BEEF-vdW predicts that V3RuNi3Si5 [R3m] has a density of states within about 0.4 eV of the Fermi level of 0.638 states/eV per atom, a spin polarisation near the Fermi level of -2.01 % and a largest spin moment on one atom of 0.399 μB. DFT (LDA) gives MoSn3S6Se2 [Pm] (remark: doubtful: the average over energy may be far from the value at the Fermi level itself, and can even change the other way) a density of states within about 0.4 eV of the Fermi level of 0.267 states/eV per atom. DFT (r2SCAN) predicts that Pd9CuSn2 [P4/mmm] (-2% uniaxial strain along [110]) has a density of states within about 0.4 eV of the Fermi level of 0.751 states/eV per atom, an energy relative to the unstrained cell of 2.321 meV/atom and a uniaxial stress, positive in tension of -2.662 GPa. hybrid DFT (HSE06) predicts that silver aluminum selenide [Amm2] has a density of states within about 0.4 eV of the Fermi level of 0.076 states/eV per atom. BEEF-vdW gives U2Co3Si [P6_3/mmc] ((0001) plane strained biaxially by +3.6%) a density of states within about 0.4 eV of the Fermi level of 1.462 states/eV per atom, a spin polarisation near the Fermi level of 27.69 % and a largest spin moment on one atom of 1.228 μB. hybrid DFT (HSE06) gives Nb3TiSi2Sn2 [P-3m1] (P-3m1 ordering, 20% unlike pairs) a density of states within about 0.4 eV of the Fermi level of 0.427 states/eV per atom. DFT (LDA) gives La2Co2SiGeP2 [P2_1/m] (spin polarization neglected) a density of states within about 0.4 eV of the Fermi level of 0.614 states/eV per atom and an energy relative to the ferromagnetic start of 0.00 meV per Co atom. BEEF-vdW gives MgNiGaO4 [Imma] (+1% biaxial strain in the (100) plane) a density of states within about 0.4 eV of the Fermi level of 0.199 states/eV per atom, a spin polarisation near the Fermi level of 81.11 % and a largest spin moment on one atom of 0.772 μB. r²SCAN+rVV10 predicts that LaNi3PtAl6 [Amm2] has a density of states within about 0.4 eV of the Fermi level of 0.407 states/eV per atom. WC predicts that BaAuAl [Pnma] has a density of states within about 0.4 eV of the Fermi level of 0.589 states/eV per atom. DFT (PBEsol) gives HfAgF6 [P4/mmm] (P4/mmm ordering, 33% unlike pairs) a density of states within about 0.4 eV of the Fermi level of 0.126 states/eV per atom and an energy relative to the Fm-3m order of 64.61 meV/atom. DFT (PBEsol) predicts that Y3TiCo8 [R3m] (at 5 gigapascals) (remark: doubtful: the average over energy may be far from the value at the Fermi level itself, and can even change the other way) has a density of states within about 0.4 eV of the Fermi level of 1.319 states/eV per atom. DFT (r2SCAN) gives IrCoCu2Al6 [P3m1] a density of states within about 0.4 eV of the Fermi level of 0.262 states/eV per atom. DFT (LDA) gives UNi2B2C [I4/mmm] a density of states within about 0.4 eV of the Fermi level of 1.071 states/eV per atom and a largest spin moment on one atom of 0.767 μB. DFT (PBEsol) predicts that CrRuIrGa [R3m] (-1% uniaxial strain along [1-100]) (remark: doubtful: the average over energy may be far from the value at the Fermi level itself, and can even change the other way) has a density of states within about 0.4 eV of the Fermi level of 0.522 states/eV per atom. DFT (r2SCAN) gives MnAl [P4/mmm] (spins 120° spiral) a density of states within about 0.4 eV of the Fermi level of 0.589 states/eV per atom and a largest spin moment on one atom of 3.086 μB. As measured, MnAl (τ, P4/mmm) has an ordered moment of 1.94 μB (for Mn). BEEF-vdW gives Ge4SSe6Te [P3m1] (on the lattice of Pt4SSe6Te) a density of states within about 0.4 eV of the Fermi level of 0.450 states/eV per atom. DFT (r2SCAN) gives SrY2S3 [P-3m1] (P-3m1 ordering, 17% unlike pairs) a density of states within about 0.4 eV of the Fermi level of 0.327 states/eV per atom and an energy relative to the P-3m1 order with 33% unlike pairs of 8.395 meV/atom. hybrid DFT (HSE06) predicts that WSi2 [Pnma] (-0.8% biaxial strain in the (001) plane) has a density of states within about 0.4 eV of the Fermi level of 0.069 states/eV per atom, an energy relative to the unstrained cell of 2.758 meV/atom and a mean in-plane stress, positive in tension of -3.975 GPa. TPSS predicts that K2ZrPoO6 [P4/mmm] (P4/mmm ordering, 33% unlike pairs) has a density of states within about 0.4 eV of the Fermi level of 0.364 states/eV per atom. hybrid DFT (HSE06) predicts that GeSb [Pmna] has a density of states within about 0.4 eV of the Fermi level of 0.379 states/eV per atom. v2-sregTM gives Zr6MnAu [Pmmm] a density of states within about 0.4 eV of the Fermi level of 1.020 states/eV per atom. MS-B86bl predicts that Mg3HfCo8 [P3m1] has a density of states within about 0.4 eV of the Fermi level of 0.871 states/eV per atom, a spin polarisation near the Fermi level of -52.77 % and a largest spin moment on one atom of 1.631 μB. r²SCAN+SOC gives HfZn3AlGa2 [P1] a density of states within about 0.4 eV of the Fermi level of 0.262 states/eV per atom.